Calculated properties

With DFT (r2SCAN), we obtain for the Ba3CaPdO6 (11-20) surface (space group R-3c) (terminated by 2 Ba, with 2 O beneath, from the bulk band edges) a valence band maximum below the vacuum level of 3.34 eV.